r²SCAN+rVV10 with PBEsol's Born charges and ε∞ run on anatase TiO2, (101) film at -2% biaxial strain, space group C2/m, the ideal anatase cell's axes, single domain at 0 K and fixed strain (remark: this method missed its lab check) finished: smallest principal value of the zero-frequency dielectric tensor = 24.7, second-largest eigenvalue of the total (electronic + ionic) dielectric tensor = 41.9, ε_static (largest eigenvalue) = 64.6